First-principles data

Calculations on Bi₂LuMgRh₄ [R-3m] with r2SCAN meta-GGA yield a density of 12.03 g/cm³, a cohesive energy of 4.46 eV/atom and a states at Fermi level of 0.81 per eV per atom. Calculations on Mg2AlSi2N5 [Cc] with r2SCAN meta-GGA yield a density of 3.19 g/cm³, an energy above competing phases of 86 meV/atom and a cohesive energy of 5.36 eV/atom. Calculations on Fe₄Pd₃Rh [C2/m] with r2SCAN meta-GGA yield a density of 9.81 g/cm³, an energy above competing phases of 49 meV/atom, a cohesive energy of 4.67 eV/atom and a states at Fermi level of 0.67 per eV per atom. With r2SCAN meta-GGA, we obtain for Fe6NiRh [I4/mmm] a density of 8.47 g/cm³, an energy above competing phases of 28 meV/atom, a cohesive energy of 4.85 eV/atom and a states at Fermi level of 0.51 per eV per atom. With r2SCAN+U, we obtain for BaSrMn2O6 [P63/mmc] a density of 5.84 g/cm³. Calculations on RbZnPO₄ (rubidium zinc phosphate) [P2₁] with r2SCAN meta-GGA yield a density of 3.81 g/cm³, an energy above competing phases of -63 meV/atom and a cohesive energy of 4.74 eV/atom. With r2SCAN meta-GGA, we obtain for Mg₄SSb₂ [R3m] a density of 3.44 g/cm³, an energy above competing phases of 120 meV/atom and a cohesive energy of 2.86 eV/atom. Calculations on K₄MgO₁₂Te₃ [R-3m] with r2SCAN meta-GGA yield a density of 4.36 g/cm³, an energy above competing phases of 29 meV/atom and a cohesive energy of 3.89 eV/atom. With r2SCAN+U, we obtain for LiMnSn2O6 [C2/m] a density of 5.19 g/cm³ and an energy above competing phases of 139 meV/atom. Calculations on Ga₂LaNi₂ [I4/mmm] with DFT-LDA yield a density of 7.93 g/cm³ and a states at Fermi level of 0.76 per eV per atom. With r2SCAN meta-GGA, we obtain for CsInTe₂ [I4/mcm] a density of 5.15 g/cm³, an energy above competing phases of 14 meV/atom and a cohesive energy of 2.83 eV/atom. With r2SCAN meta-GGA, we obtain for Ir₃Si₂Th [P6/mmm] a density of 14.40 g/cm³, an energy above competing phases of 55 meV/atom, a cohesive energy of 7.11 eV/atom and a states at Fermi level of 0.30 per eV per atom.